At the CCSD(T) with measured sublimation enthalpies level, the ruthenium film growth reaction RuO4(g) + 4 CH3OH(g) → Ru(s) + 4 HCHO(g) + 4 H2O(g) shows a ΔH_298K for the reaction of -4.15 eV.
At the CCSD(T) with measured sublimation enthalpies level, the reaction Mo(CH2CHCHCH2)3(g) + 3/2 (CH3)3CNH2(g) → Mo(s) + 3/2 CH3C(CH2)CH3(g) + 3 CH3CHCH2(g) + 3/2 CH3CN(g) shows a ΔH_298K for the reaction of -0.29 eV.
According to ωB97M-V with measured sublimation enthalpies and rev-vdW-DF2's formation energy of the solid, the reaction Mo(C6H6)2(g) + 2 SiH3CH3(g) → MoSi2(s) + 2 C6H6(g) + C2H2(g) + 5 H2(g) (remark: this method missed its lab check) has a ΔH_298K for the reaction of -0.13 eV.
At the ωB97M(2) with measured sublimation enthalpies level, the reaction Rh(hfac)(CO)2(g) + Zn(C2H5)2(g) → Rh(s) + Zn(C2H5)(hfac)(g) + 1/2 C2H4(g) + 1/2 C2H6(g) + 2 CO(g) (hfac: hexafluoroacetylacetonate) (remark: the same calculation in ωB97M-V missed its lab check) shows a ΔH_298K for the reaction of -0.21 eV.
According to ωB97M-V with measured sublimation enthalpies and rev-vdW-DF2's formation energy of the solid, the reaction Ta((CH3)3CN)(N(CH3)2)3(g) + 2 SiH4(g) → TaSi2(s) + CH3C(CH2)CH3(g) + 2 CH3NCH2(g) + 2 HCN(g) + 15/2 H2(g) (remark: this method missed its lab check) has a ΔH_298K for the reaction of 5.07 eV.
At the CCSD(T) with measured sublimation enthalpies and rev-vdW-DF2's formation energy of the solid level, the reaction Pt(MeCp)(CH3)3(g) + SiH2I2(g) → PtSi(s) + cyclo[C(CH2)CHCHCHCH](g) + 3/2 C2H4(g) + 2 H2(g) + 2 HI(g) shows a ΔH_298K for the reaction of 0.80 eV.
According to ωB97M(2) with measured sublimation enthalpies, the reaction Ir(acac)(CO)2(g) + 5/2 H2(g) → Ir(s) + 4 CO(g) + 3 CH4(g) (acac: acetylacetonate) (remark: the same calculation in ωB97M-V missed its lab check) has a ΔH_298K for the reaction of 0.53 eV.
At the ωB97M-V with measured sublimation enthalpies and rev-vdW-DF2's formation energy of the solid level, the reaction 5 AlH3(N(CH3)3)(g) + TiF4(g) → Al3Ti(s) + 2 AlHF2(g) + 5 N(CH3)3(g) + 13/2 H2(g) (remark: this method missed its lab check) shows a ΔH_298K for the reaction of -0.51 eV.
At the ωB97M(2) with measured sublimation enthalpies and rev-vdW-DF2's formation energy of the solid level, the reaction TiCl4(g) + 14/3 Al(CH3)2Cl(g) + 7/2 H2(g) → TiAl(s) + 7/3 Al(CH3)Cl2(g) + 4/3 AlCl3(g) + 7 CH4(g) (remark: the same calculation in ωB97M-V missed its lab check) shows a ΔH_298K for the reaction of -4.48 eV.
At the ωB97M-V with measured sublimation enthalpies and rev-vdW-DF2's formation energy of the solid level, the reaction Co(CH2CHCH2)(CO)3(g) + 6 SiH2Cl2(g) → CoSi2(s) + 4 SiHCl3(g) + CH3CHCH2(g) + 3 CO(g) + 7/2 H2(g) (remark: this method missed its lab check) shows a ΔH_298K for the reaction of -2.32 eV.